DFT results

Sb(HF2)F4 [C2/m] was studied in r²SCAN+rVV10, where its number of 2p electrons per fluorine atom in filled states equals 5.6 and its fluorine 2p band centre (filled states only, valence band top at zero) equals -2.01 eV.
Sn2USe4 [Pbam] was studied in r²SCAN+rVV10, where its number of 6d electrons per uranium atom in filled states equals 2.3, its number of 5f electrons per uranium atom in filled states equals 2.9, its uranium 5f band centre (filled states only, valence band top at zero) equals -0.84 eV, its number of 5s electrons per tin atom in filled states equals 1.8, its tin 5s band centre (filled states only, valence band top at zero) equals -5.91 eV and its number of 5p electrons per tin atom in filled states equals 1.7.
C11H10N2O3 [P-1] was studied in r²SCAN+rVV10, where its number of 2p electrons per nitrogen atom in filled states equals 2.6 and its nitrogen 2p band centre (filled states only, valence band top at zero) equals -5.09 eV.
Within DFT-r2SCAN, Cd2AgIO6 [R3] is found to have a number of 4d electrons per silver atom in filled states of 9.9, a silver 4d band centre (filled states only, valence band top at zero) of -1.45 eV, a number of 4d electrons per cadmium atom in filled states of 9.9, a cadmium 4d band centre (filled states only, valence band top at zero) of -7.07 eV, a number of 5p electrons per iodine atom in filled states of 1.5 and an iodine 5p band centre (filled states only, valence band top at zero) of -6.86 eV.
Within r²SCAN+rVV10, Ba2SnSbSe5 [Cmc21] is found to have a number of 5p electrons per barium atom in filled states of 6.0, a Ba 5p-band center vs. E_F (occupied states) of -13.80 eV, a number of 5s electrons per tin atom in filled states of 1.5, a Sn 5s-band center vs. E_F (occupied states) of -7.83 eV, a number of 5p electrons per tin atom in filled states of 2.1 and a number of 5s electrons per antimony atom in filled states of 1.9.
Within DFT-r2SCAN, Bi2S3O12 [C2/c] is found to have a number of 6s electrons per bismuth atom in filled states of 1.9, a bismuth 6s band centre (filled states only, valence band top at zero) of -7.86 eV, a number of 6p electrons per bismuth atom in filled states of 1.1, a bismuth 6p band centre (filled states only, valence band top at zero) of -5.06 eV, a number of 3p electrons per sulfur atom in filled states of 1.2 and a sulfur 3p band centre (filled states only, valence band top at zero) of -6.05 eV.
Within DFT-r2SCAN, Y8Ge5Te [I-4] is found to have a number of 5s electrons per tellurium atom in filled states of 1.6, a Te 5s-band center vs. E_F (occupied states) of -12.85 eV, a number of 5p electrons per tellurium atom in filled states of 4.4 and a Te 5p-band center vs. E_F (occupied states) of -4.62 eV.
BeFeSi [I4mm] was studied in DFT-r2SCAN, where its number of 3d electrons per iron atom in filled states equals 7.1, its iron 3d band centre (filled states only, valence band top at zero) equals -1.79 eV, its number of 3p electrons per silicon atom in filled states equals 2.6 and its silicon 3p band centre (filled states only, valence band top at zero) equals -4.71 eV.
C16H14N3O4Re [P21] was studied in r²SCAN+rVV10, where its number of 2p electrons per nitrogen atom in filled states equals 3.3, its nitrogen 2p band centre (filled states only, valence band top at zero) equals -5.33 eV, its number of 1s electrons per hydrogen atom in filled states equals 0.6, its hydrogen 1s band centre (filled states only, valence band top at zero) equals -6.20 eV, its number of 5d electrons per rhenium atom in filled states equals 5.6 and its rhenium 5d band centre (filled states only, valence band top at zero) equals -3.03 eV.
Gd6BCl12 [R-3] was studied in r²SCAN+rVV10, where its number of 3p electrons per chlorine atom in filled states equals 5.4 and its chlorine 3p band centre (filled states only, valence band top at zero) equals -5.22 eV.
PtCuTe4 [P2/m] was studied in r²SCAN+rVV10, where its number of 3d electrons per copper atom in filled states equals 9.7, its Cu 3d-band center vs. E_F (occupied states) equals -3.33 eV, its number of 5d electrons per platinum atom in filled states equals 8.8, its Pt 5d-band center vs. E_F (occupied states) equals -4.16 eV, its number of 5s electrons per tellurium atom in filled states equals 1.9 and its Te 5s-band center vs. E_F (occupied states) equals -11.71 eV.
YPt4Zn2Al [R-3m] was studied in DFT-r2SCAN, where its number of 4d electrons per yttrium atom in filled states equals 2.1, its Y 4d-band center vs. E_F (occupied states) equals -2.77 eV, its number of 5d electrons per platinum atom in filled states equals 9.2, its Pt 5d-band center vs. E_F (occupied states) equals -3.46 eV, its number of 3d electrons per zinc atom in filled states equals 10 and its Zn 3d-band center vs. E_F (occupied states) equals -7.32 eV.
Within r²SCAN+rVV10, MnLuRbSe3 [Cmcm] is found to have a number of 4p electrons per rubidium atom in filled states of 6.0, a rubidium 4p band centre (filled states only, valence band top at zero) of -10.60 eV, a number of 5d electrons per lutetium atom in filled states of 2.0, a number of 4f electrons per lutetium atom in filled states of 14, a lutetium 4f band centre (filled states only, valence band top at zero) of -4.35 eV and a number of 3d electrons per manganese atom in filled states of 5.4.
LiCe2HO3 [Immm] was studied in DFT-r2SCAN, where its number of 5d electrons per cerium atom in filled states equals 1.3, its cerium 5d band centre (filled states only, valence band top at zero) equals -5.15 eV, its number of 4f electrons per cerium atom in filled states equals 1.2, its cerium 4f band centre (filled states only, valence band top at zero) equals -0.77 eV, its number of 2p electrons per oxygen atom in filled states equals 4.9 and its oxygen 2p band centre (filled states only, valence band top at zero) equals -4.71 eV.
Within r²SCAN+rVV10, Cd2SbBr [I-42d] is found to have a number of 4p electrons per bromine atom in filled states of 5.7 and a bromine 4p band centre (filled states only, valence band top at zero) of -3.53 eV.
Within DFT-r2SCAN, LaPdCu4 [F-43m] is found to have a number of 5d electrons per lanthanum atom in filled states of 2.7, a La 5d-band center vs. E_F (occupied states) of -2.83 eV, a number of 4f electrons per lanthanum atom in filled states of 0.2, a La 4f-band center vs. E_F (occupied states) of -2.58 eV, a number of 4d electrons per palladium atom in filled states of 9.4 and a Pd 4d-band center vs. E_F (occupied states) of -2.67 eV.
Within r²SCAN+rVV10, PbTm2Se4 [Pnma] is found to have a number of 6s electrons per lead atom in filled states of 2.0, a lead 6s band centre (filled states only, valence band top at zero) of -7.17 eV, a number of 6p electrons per lead atom in filled states of 1.4, a number of 5d electrons per thulium atom in filled states of 1.8, a number of 4p electrons per selenium atom in filled states of 4.7 and a selenium 4p band centre (filled states only, valence band top at zero) of -1.94 eV.
Within DFT-r2SCAN, Zn2ScCa [P4/mmm] is found to have a number of 3d electrons per scandium atom in filled states of 2.2, a Sc 3d-band center vs. E_F (occupied states) of -1.48 eV, a number of 3d electrons per zinc atom in filled states of 10 and a Zn 3d-band center vs. E_F (occupied states) of -7.20 eV.
Within DFT-r2SCAN, PaAgLi2Se4 [P2/m] is found to have a number of 4d electrons per silver atom in filled states of 9.8, a silver 4d band centre (filled states only, valence band top at zero) of -3.62 eV, a number of 6d electrons per protactinium atom in filled states of 2.7, a number of 5f electrons per protactinium atom in filled states of 1.7, a protactinium 5f band centre (filled states only, valence band top at zero) of -1.90 eV and a number of 4p electrons per selenium atom in filled states of 4.6.
Within DFT-r2SCAN, AuPd6La2B [C2/m] is found to have a number of 5d electrons per gold atom in filled states of 9.6, an Au 5d-band center vs. E_F (occupied states) of -4.58 eV, a number of 2p electrons per boron atom in filled states of 2.4 and a B 2p-band center vs. E_F (occupied states) of -4.54 eV.
Within DFT-r2SCAN, InAuPr [P-62m] is found to have a number of 5p electrons per indium atom in filled states of 2.3 and an In 5p-band center vs. E_F (occupied states) of -2.45 eV.
Ba6Ge5N2 [Pmmn] was studied in DFT-r2SCAN, where its number of 2p electrons per nitrogen atom in filled states equals 4.5 and its N 2p-band center vs. E_F (occupied states) equals -2.57 eV.
Within DFT-r2SCAN, GaMn2Hf3 [P4/mmm] is found to have a number of 4p electrons per gallium atom in filled states of 2.4 and a Ga 4p-band center vs. E_F (occupied states) of -2.81 eV.
Al2Sr3N4 [C2/c] was studied in DFT-r2SCAN, where its number of 3p electrons per aluminum atom in filled states equals 0.9, its aluminum 3p band centre (filled states only, valence band top at zero) equals -2.57 eV, its number of 2p electrons per nitrogen atom in filled states equals 4.7 and its nitrogen 2p band centre (filled states only, valence band top at zero) equals -1.62 eV.
Within DFT-r2SCAN, Cu2Rh7La3 [R-3m] is found to have a number of 3d electrons per copper atom in filled states of 9.7 and a Cu 3d-band center vs. E_F (occupied states) of -2.85 eV.
Within DFT-r2SCAN, Rh2Ge [Fm-3m] is found to have a number of 4d electrons per rhodium atom in filled states of 8.4, a Rh 4d-band center vs. E_F (occupied states) of -2.23 eV, a number of 4s electrons per germanium atom in filled states of 1.3, a Ge 4s-band center vs. E_F (occupied states) of -9.54 eV, a number of 4p electrons per germanium atom in filled states of 2.6 and a Ge 4p-band center vs. E_F (occupied states) of -4.02 eV.
Ag2SiTe3 [Imm2] was studied in r²SCAN+rVV10, where its number of 4d electrons per silver atom in filled states equals 9.9, its Ag 4d-band center vs. E_F (occupied states) equals -4.25 eV, its number of 3p electrons per silicon atom in filled states equals 2.5, its number of 5s electrons per tellurium atom in filled states equals 1.8, its Te 5s-band center vs. E_F (occupied states) equals -11.64 eV and its number of 5p electrons per tellurium atom in filled states equals 4.5.
AuRuLa2C [P4/mmm] was studied in DFT-r2SCAN, where its number of 5d electrons per gold atom in filled states equals 9.6, its Au 5d-band center vs. E_F (occupied states) equals -4.63 eV, its number of 2p electrons per carbon atom in filled states equals 3.2 and its C 2p-band center vs. E_F (occupied states) equals -3.01 eV.
TiRhPtZn [I-4m2] was studied in DFT-r2SCAN, where its number of 3d electrons per zinc atom in filled states equals 10 and its Zn 3d-band center vs. E_F (occupied states) equals -7.47 eV.
RaSrInSbO6 [F-43m] was studied in DFT-r2SCAN, where its number of 5s electrons per indium atom in filled states equals 0.5, its indium 5s band centre (filled states only, valence band top at zero) equals -5.68 eV, its number of 5p electrons per indium atom in filled states equals 0.8, its indium 5p band centre (filled states only, valence band top at zero) equals -3.67 eV, its number of 5s electrons per antimony atom in filled states equals 0.7 and its antimony 5s band centre (filled states only, valence band top at zero) equals -7.70 eV.
Within DFT-r2SCAN, GaPd6La2Si [Pmmn] is found to have a number of 5d electrons per lanthanum atom in filled states of 1.8, a La 5d-band center vs. E_F (occupied states) of -2.88 eV, a number of 4f electrons per lanthanum atom in filled states of 0.2, a La 4f-band center vs. E_F (occupied states) of -2.39 eV, a number of 4d electrons per palladium atom in filled states of 9.3 and a Pd 4d-band center vs. E_F (occupied states) of -3.37 eV.
V2PaTl3Se6 [C2/m] was studied in r²SCAN+rVV10, where its number of 6s electrons per thallium atom in filled states equals 1.8, its thallium 6s band centre (filled states only, valence band top at zero) equals -5.26 eV, its number of 6p electrons per thallium atom in filled states equals 1.0, its number of 6d electrons per protactinium atom in filled states equals 2.8, its number of 5f electrons per protactinium atom in filled states equals 1.7 and its protactinium 5f band centre (filled states only, valence band top at zero) equals -1.55 eV.